Calculated properties

Compound & System & Theory & Remark & Result \\
\hline
Pd-doped Σ13 (510)[001] symmetric tilt grain boundary in fcc Cu & 1 solute atom per 0.98 nm² & GGA-PBEsol & the same calculation in r2SCAN missed its lab check & segregation energy at the most stable site, relative to a substitutional site in bulk Cu (negative = favorable segregation) -0.49 eV \\
Ti at the coincidence interface of Cu(111) with Ta-terminated rock-salt TaN(111) & substituting on the most open Cu site, one solute atom per 0.72 nm², matched at 13:9 surface cells, rotated by 13.9°, TaN strained by -2.3% and -2.3% & r²SCAN & not checked against measurements; an idealized interface, with no sites tried inside the TaN; the partner has distorted & ΔE$_{seg}$ (bulk Cu substitutional reference, negative = exothermic segregation) -0.39 eV \\